{"formula": "Ba₃In₂As₄", "sg": "C2/m", "xc": "r²SCAN+SOC", "calculated band gap [eV]": 0.30}
{"formula": "CaIr₂SiGe", "sg": "P4/nmm", "xc": "r²SCAN+D3(BJ)-ATM", "calculated band gap [eV]": 0.00}
{"formula": "RuNi (11-20) surface", "sg": "P3m1", "case": "slab thickness = 6.6 Å", "xc": "HSEsol", "calculated band gap [eV]": 0.00}
{"formula": "Hf₆MnZn₅ (0 0 1) surface", "sg": "Immm", "case": "slab thickness = 6.8 Å", "xc": "HISS", "calculated band gap [eV]": 0.00}
{"formula": "In₈Si₃GeO₄", "sg": "C2", "xc": "OFR2", "calculated band gap [eV]": 0.00}
{"formula": "Ba₂SrAu₆ (10-10) surface", "sg": "P6/mmm", "case": "slab thickness = 14.3 Å", "xc": "DFT-PBEsol", "calculated band gap [eV]": 0.00}
{"formula": "NbPd₂Al₃ (1 0 1) surface", "sg": "P4/mmm", "case": "slab thickness = 8.5 Å", "xc": "DFT-HSE06", "calculated band gap [eV]": 0.00}
{"formula": "RuRh₂Ga₃ (10-10) surface", "sg": "P-3m1", "case": "slab thickness = 11.0 Å", "xc": "DFT-HSE06", "calculated band gap [eV]": 0.00}
{"formula": "Ba₃O (1 1 0) surface", "sg": "Cmme", "case": "slab thickness = 12.0 Å", "xc": "DFT-HSE06", "calculated band gap [eV]": 0.00}
{"formula": "AgAlSiTe₄", "sg": "I-4", "xc": "DFT (LDA)", "calculated band gap [eV]": 1.22}
{"formula": "Ta8Ni", "sg": "I4/mmm", "case": "(100) surface, 9.5 Å film", "xc": "HSEsol", "calculated band gap [eV]": 0.00}
{"formula": "ZrTa₂WC₄ (11-20) surface", "sg": "R3m", "case": "slab thickness = 6.3 Å", "xc": "DFT-HSE06", "calculated band gap [eV]": 0.00}